Formula & Symmetry & Case & Functional & Remark & Conduction-band effective mass [m_e] \\
\hline
F$_2$HIn & P4/mmm & - & DFT (PBEsol) & - & 0.27 \\
LaNaO$_6$Zr$_2$ & P4/mmm & at 4 GPa & DFT (PBE) & doubtful & 0.63 \\
AlGe$_2$O$_6$Ta & Fm$\bar{3}$m & at 2.5 GPa & DFT (PBE) & - & 0.28 \\
elpasolite Cs$_2$F$_6$InK & Fm$\bar{3}$m & +4.5% shear deformation between [110] and [001] & DFT (LDA) & - & 0.67 \\
Al$_2$In$_3$Sb$_5$ & I$\bar{4}$m2 & - & DFT (PBEsol) & doubtful: the gap is so narrow that the bands may be inverted & 0.02 \\
Li$_3$O$_2$Rb & P$\bar{3}$m1 & - & DFT (LDA) & - & 0.51 \\
SnSi2O6 & C2 & -2.4% biaxial strain in the (001) plane, other dimensions held & DFT (PBEsol) & - & 0.54 \\
o-hafnium oxide & Pca2$_1$ & biaxial ε$_∥$ = -0.75%, (001) plane & DFT (PBE) & - & 2.04 \\
CsCl-type cesium auride & - & at 4 GPa & DFT (PBEsol) & - & 0.16 \\
In2ScAlN4 & Cm & +2% uniaxial strain along [100] & r2SCAN+rVV10 & - & 0.20 \\
indium niobate & P$\bar{4}$m2 & - & DFT (PBEsol) & - & 0.69 \\
cesium hexafluorosilicate & Fm$\bar{3}$m & constrained to the Tl$_2$SiF$_6$ lattice & SCAN & - & 0.50 \\
In$_2$AlGaS$_6$ & R3, no. 146 & - & DFT (PBE) & - & 0.11 \\
bismuth niobate & Cmmm & - & DFT (PBEsol) & - & 0.51 \\
Al$_4$P$_3$Sb & Cm & +2.4% shear deformation between [010] and [001] & LAK & - & 0.36 \\
F$_2$HfP$_2$Zr & - & two-dimensional crystal & DFT (PBEsol) & doubtful & 0.47 \\
PbF2 & Fm-3m & at 2.5 GPa & DFT (PBEsol) & - & 0.68 \\
HfO$_4$Sn & Cmmm & +1.6% equibiaxial strain in (100), other strain components zero & DFT (LDA) & - & 0.34 \\
B$_2$LiNaO$_4$ & I$\bar{4}$ & uniaxially strained by -3.6% along [110] & SCAN & - & 0.65 \\
CaF$_4$Mn & I4/mcm & - & DFT (PBEsol) & doubtful & 0.99 \\
InGaScAlO6 & Cm & - & BLYP & - & 0.34 \\
Ba$_2$FN & P$\bar{3}$m1 & - & PW91 & - & 0.69 \\
Mg$_2$O$_6$SnZr & Fm$\bar{3}$m & - & DFT (r2SCAN) & - & 0.31 \\
GeO$_6$Si$_2$ & C2 & uniaxially strained by -1.5% along [100] & DFT (PBE) & - & 0.54 \\